Computed values

Compound & Space group & System & Method & Remark & Result \\
\hline
rhombohedral NbMoSe4 & R3m & neutral Nb-on-Mo antisite, 24-atom cell, μi = μi(pure element) & r2SCAN+D3(BJ) & - & formation energy -0.74 eV \\
orthorhombic In2Sn5 & Immm & - & GAM & - & calculated band gap 0.00 eV \\
monoclinic LaAs2 & P21/c & (001) face, film thickness 20.3 Å & BLYP & - & ionization energy 3.31 eV \\
tetragonal Pd5Zn4Al & P4/mmm & (101) face, film thickness 9.0 Å & HSE06 hybrid DFT & - & work function 4.11 eV \\
tetragonal Zn2GeSiN4 & I-42m & - & GW (G0W0@r2SCAN) & - & calculated widest gap near the Fermi level 3.341 eV; calculated gap between filled and empty levels 3.341 eV \\
GaAl5P3Sb3 & Pm & Cd substituting for Al (site 4 of 5), 1 in 20 & HSE06 hybrid DFT & - & calculated widest gap near the Fermi level 0.926 eV; calculated gap between filled and empty levels 0.000 eV \\
hexagonal LaPtSb & P63mc & neutral vacant Sb site, 24-atom supercell & DFT (PBEsol) & - & density of states within about 0.4 eV of the Fermi level 0.352 states/eV per atom \\
rhombohedral Pd3NiSe6 & R3 & - & DFT-LDA & doubtful & density of states within about 0.4 eV of the Fermi level 0.519 states/eV per atom \\